DFT results

compound & symmetry & system & functional & remark & result \\
\hline
hexagonal HfP$_{3}$Rh$_{6}$Si & P-6 & - & GGA-PBEsol & - & N(E) within ~0.4 eV of E$_{F}$ 0.456 states/eV per atom; elastic stiffness coefficient c$_{11}$ 354.1 GPa; elastic stiffness coefficient c$_{12}$ 149.7 GPa; elastic stiffness coefficient c$_{13}$ 166.0 GPa; elastic stiffness coefficient c$_{33}$ 254.4 GPa; elastic stiffness coefficient c$_{44}$ -8.19 GPa \\
tetragonal AgAlRuTi & I-4m2 & - & r²SCAN & - & N(E) within ~0.4 eV of E$_{F}$ 0.698 states/eV per atom \\
monoclinic CSi & C2 & Ge-for-Si substitution (site 2 of 3), site fraction 1/15 & GGA-PBEsol & doubtful: the cells may differ in a second way, such as a distortion that only some of them made, so their differences needn't come from the stated change & N(E) within ~0.4 eV of E$_{F}$ 0.177 states/eV per atom \\
TaPt4Zn3 & P4/mmm & - & optB88-vdW & - & N(E) within ~0.4 eV of E$_{F}$ 0.341 states/eV per atom \\
orthorhombic Al$_{6}$CoRh$_{2}$Ru$_{3}$ & Cmmm & - & r²SCAN & - & N(E) within ~0.4 eV of E$_{F}$ 0.431 states/eV per atom \\
tetragonal BaO$_{6}$Ti$_{4}$ & P4/mmm & neutral vacant Ti site (4-fold site), 33-atom supercell & GGA-PBEsol & - & N(E) within ~0.4 eV of E$_{F}$ 0.381 states/eV per atom \\
tetragonal Pd$_{4}$RuTi$_{3}$ & P4/mmm & - & SOGGA & - & N(E) within ~0.4 eV of E$_{F}$ 0.573 states/eV per atom \\
SrAg3Al2 & Cmcm & neutral N interstitial, 24-atom cell & GGA-PBEsol & - & N(E) within ~0.4 eV of E$_{F}$ 0.351 states/eV per atom \\
cubic SnTi$_{3}$ & Pm-3m & Mo-for-Sn substitution, site fraction 1/8 & GGA-PBEsol & - & N(E) within ~0.4 eV of E$_{F}$ 1.324 states/eV per atom \\
monoclinic Ag$_{2}$Au$_{9}$Sr$_{3}$ & C2/m & neutral antisite Ag on the Au sublattice (8-fold site), 28-atom supercell & GGA-PBEsol & - & N(E) within ~0.4 eV of E$_{F}$ 0.293 states/eV per atom \\
TaNb3Al12 & P2/m & Ge substituting for Al (site 1 of 6), 1 in 24 & r2SCAN+D3(BJ) & - & N(E) within ~0.4 eV of E$_{F}$ 0.183 states/eV per atom \\
rock-salt InP & Fm-3m & Sb-for-P substitution, site fraction 1/16 & BLYP & - & N(E) within ~0.4 eV of E$_{F}$ 0.531 states/eV per atom \\